First-principles data

When Pd2Ni2GeTi (P4mm) is calculated with HSE06 (remark: doubtful: it includes the strain energy of another functional's geometry), the heat of formation is -0.46 eV per atom.

When Ag₂CuIn₂ (I4mm) is calculated with r2SCAN+rVV10, the heat of formation is 0.07 eV per atom.

We ran PET-OMat-S (machine-learned potential) on Ba₂AgPd₃Zn₄ (C222) and found that its heat of formation is -0.43 eV per atom.

When IrAsF₆ (R-3) is calculated with r2SCAN, the heat of formation is -1.75 eV per atom.

We ran RPA@PBEsol on FeNi (R-3m) (remark: doubtful: it includes the strain energy of another functional's geometry) and found that its heat of formation is 0.00 eV per atom.

When MgCd2Te3 (C222) (C222 order with 27% unlike pairs) is calculated with r2SCAN, the heat of formation is -0.63 eV per atom.

We ran r2SCAN on TaW₂Ti₄Mo₂ (C2/m) and found that its heat of formation is -0.05 eV per atom.

When CuSnF₆ (I4/m) is calculated with r2SCAN (remark: doubtful: it includes the strain energy of another functional's geometry), the heat of formation is -2.35 eV per atom.

We ran PET-OMat-S (machine-learned potential) on TaVPd10 (C2/m) and found that its heat of formation is -0.33 eV per atom.

We ran PBEsol on Ru₃Ag₂Ni₇ (P3m1) and found that its heat of formation is 0.18 eV per atom.

We ran HSE06 on LaMn₂ (Fd-3m) (remark: not the ground state; doubtful) and found that its heat of formation is 0.14 eV per atom.

When CaAgBi₂ (P4/nmm) is calculated with LDA, the heat of formation is -0.47 eV per atom.

We ran HSE06+D3(BJ) on Sr3Bi2S4Te2 (R-3m) and found that its heat of formation is -1.55 eV per atom.

We ran PBEsol on Pb3Zn4Se7 (Cm) and found that its heat of formation is -0.46 eV per atom.

When IrSe₂ (iridium diselenide) (P4₂/mnm) is calculated with LDA, the heat of formation is -0.08 eV per atom.

When CsZnCoH₆ (P312) is calculated with r2SCAN, the heat of formation is -0.16 eV per atom.

When Zr₂NiSi₃ (P6₃/mmc) is calculated with LDA (remark: doubtful: it includes the strain energy of another functional's geometry), the heat of formation is -0.77 eV per atom.

We ran MACE-MPA-0 (machine-learned potential) on Ca₂TeSe₂ (I4/mmm) and found that its heat of formation is -1.47 eV per atom.

When MgYAu₂ (P4/mmm) is calculated with PET-OMAD-S (machine-learned potential), the heat of formation is -0.73 eV per atom.

We ran r2SCAN+D3(BJ) on CaPt2ZnGa (P4/nmm) and found that its heat of formation is -0.88 eV per atom.

When Rh₂GaAs (Pmc2₁) is calculated with r2SCAN, the heat of formation is -0.58 eV per atom.

When VCoGe (P6₃mc) is calculated with r2SCAN, the heat of formation is -0.26 eV per atom.

When VRh3 (Pm-3m) is calculated with RPA@PBEsol (remark: doubtful: it includes the strain energy of another functional's geometry), the heat of formation is -0.41 eV per atom.

We ran PBEsol on CsLaIn₂Cl₆ (R3) and found that its heat of formation is -1.68 eV per atom.

We ran BEEF-vdW on CoAu₅In₂Bi₂ (P3m1) and found that its heat of formation is 0.06 eV per atom.

When SrPdPb₃ (I4mm) is calculated with PET-OMat-S (machine-learned potential), the heat of formation is -0.37 eV per atom.

When CoIrNiAl (Pmmm) is calculated with r2SCAN (remark: doubtful), the heat of formation is -0.39 eV per atom.

When Sc₄IrCo (P4/mmm) is calculated with LDA (remark: doubtful: it includes the strain energy of another functional's geometry), the heat of formation is -0.46 eV per atom.

When Au₂SbSe (R-3m) is calculated with HSE06, the heat of formation is 0.04 eV per atom.

When NbGeO₄ (I-4) is calculated with LDA, the heat of formation is -2.14 eV per atom.

We ran PBEsol on In3BSb4 (Amm2) and found that its heat of formation is 0.22 eV per atom.

We ran HSE06 on K₂FeSe₂ (Ibam) and found that its heat of formation is -1.07 eV per atom.